First-principles data

crystal & system & functional & remark & result \\
\hline
Si(110)/SiO$_2$/HfO$_2$ stack & Si atom (bonded to 4 O at 1.58 to 1.68 Å; 2.8 Å from the defect's centre; 1.5 Å into the amorphous SiO2 from the SiO2/HfO2 interface nearest the channel's upper face) at an O vacancy (charge +2; 0.6 Å into the amorphous SiO2 from the SiO2/HfO2 interface nearest the channel's upper face) in a stack & r²SCAN ΔSCF on HSE06 geometries & atoms' shifts narrowly missed their lab check; one small model of the interface; includes a wider rearrangement of the stack; the frozen core made Si's shifts 12% too large in test molecules & Si 2p CLS vs. the same atom with the defect absent 1.12 eV \\
tetragonal (P42/nmc) HfO2 with Sc on 3.12% of the cation sites and V on 3.12% of the cation sites & stress-free, one quasi-random Hf30ScVO64 cell & r²SCAN+rVV10 & - & Q$_{Bader}$(Sc), mean 2.14 e; Q$_{Bader}$(Hf), mean 2.74 e; Q$_{Bader}$(V), mean 2.32 e; Q$_{Bader}$(O), mean -1.35 e \\
diamond (C) & Ba at a substitutional site ($\mathrm{Ba_{C}}$), 1×10²⁰ cm⁻³ of defects in the -2 charge state, neglecting phonon-carrier scattering & r²SCAN + T-matrix and Boltzmann transport & this method missed its lab check on dopants that give free carriers & reduction in lattice thermal conductivity at room temperature 84 %; 300 K thermal resistivity rise due to defects 2.3 m K/kW \\
AlF at Al-terminated ZrAl$_3$(110) (D0₂₃ phase) & - & r²SCAN+rVV10//rev-vdW-DF2 & the same calculation in rev-vdW-DF2 missed its lab check on binding energies & Gibbs free energy change on adsorption (harmonic) at 200 °C and 10 Pa -1.01 eV; Gibbs free energy change on adsorption (harmonic) at 300 °C and 10 Pa -0.79 eV; Gibbs free energy change on adsorption (harmonic) at 400 °C and 10 Pa -0.57 eV \\